Computed values

## amorphous Al2O3 with 7.2×10¹⁴ OH/cm², reaction C3H9Si* + H2 → C3H10Si + H* at a full inhibitor layer of chlorotrimethylsilane (bound by SiMe3Cl + H* → SiC3H9* + HCl; 2.7 per nm²), surface cell area 1.11 nm², p = 10 Pa
transition-state theory on r²SCAN+rVV10 results
remark: this method missed its lab check on layers' densities and losses; one patch of a glass that a learned potential made; the slab has a lower form; with estimated vibrations
log10 of the prefactor of the reaction from the adsorbed state in s⁻¹ (250 °C): 11.4
log10 of the rate constant of the reaction from the adsorbed state in s⁻¹ (250 °C): -11.1